Calculated properties

When SiGeO4 (Cmmm) is calculated with PBE, the hole effective mass (harmonic mean over directions) is 1.299 m_0.

We ran LDA on 3C-silicon carbide (#216) (uniaxial strain ∥ [001]: -3%, transverse dimensions constant) and found that its hole effective mass (harmonic mean over directions) is 0.511 m_0, its strain energy is 11.58 meV per atom and its uniaxial tensile stress (negative in compression) is -12.29 GPa. In the lab, unstrained SiC (3C, F-43m) shows a hole mass of 0.45 m_e.

We ran TASK on rock-salt barium selenide (#225) (-0.5% uniaxial strain parallel to [110]) and found that its hole effective mass (harmonic mean over directions) is 0.565 m_0.

We ran PBEsol on antiperovskite K₃OI (under 4 GPa) and found that its hole effective mass (harmonic mean over directions) is 1.097 m_0.

We ran r2SCAN on B1 zinc oxide and found that its hole effective mass (harmonic mean over directions) is 0.784 m_0. In the lab, ZnO (wurtzite, P63mc) shows a hole mass of 0.59 m_e.

When rhombohedral aluminum carbide (#166) (under 20 GPa) is calculated with PBE, the hole effective mass (harmonic mean over directions) is 0.803 m_0.

When ordered In₀.₅Ga₀.₅N (#156) (under biaxial strain of +2.4% in the (0001) plane) is calculated with PBEsol (remark: doubtful: the gap is so narrow that the bands may be inverted), the hole effective mass (harmonic mean over directions) is 0.125 m_0.

We ran LDA+U on titanium orthosilicate (TiSiO₄) (#216) (remark: doubtful) and found that its hole effective mass (harmonic mean over directions) is 1.610 m_0.

We ran LDA on GaAlN2 (R-3m) (remark: doubtful) and found that its hole effective mass (harmonic mean over directions) is 0.866 m_0.

When rock-salt calcium selenide (#225) (+0.75% uniaxial strain parallel to [001]) is calculated with PBEsol, the hole effective mass (harmonic mean over directions) is 0.378 m_0, the isotropic shear modulus μ (Hill approximation) is 34.42 GPa, the modulus of elasticity (Hill average) is 84.32 GPa, the strain energy is 0.453 meV per atom and the uniaxial tensile stress (negative in compression) is 0.810 GPa.

We ran SCAN on ordered In₀.₅Al₀.₅N (#166) (shear strain of +3.38% between the [11̄00] and [0001] directions) (remark: doubtful) and found that its hole effective mass (harmonic mean over directions) is 0.679 m_0.

We ran GLLB-SC on the hafnium tin sulfide HfSnS₄ (#82) and found that its hole effective mass (harmonic mean over directions) is 1.115 m_0.

We ran PBE+D3(BJ) on cristobalite-like boron phosphate (under 4.5 GPa) (remark: doubtful) and found that its hole effective mass (harmonic mean over directions) is 2.201 m_0.

When NaNCO (#160) (under 5 GPa) is calculated with SCAN, the hole effective mass (harmonic mean over directions) is 1.953 m_0.

When antifluorite Na2Se (Fm-3m) is calculated with PBEsol+SOC, the hole effective mass (harmonic mean over directions) is 0.688 m_0.

When AlSb (F-43m) is calculated with PBEsol, the hole effective mass (harmonic mean over directions) is 0.174 m_0, the isotropic shear modulus μ (Hill approximation) is 29.17 GPa, the modulus of elasticity (Hill average) is 74.08 GPa, the C11 is 80.72 GPa and the C12 is 40.15 GPa. Experimentally, it has a hole mass of 0.4 m_e (zincblende, 300 K), a shear modulus of 33 GPa (polycrystal, 298 K), a Young's modulus of 83 GPa (polycrystal, 298 K), a C11 of 89.4 GPa (300 K) and a C12 of 43.4 GPa (single crystal, 300 K).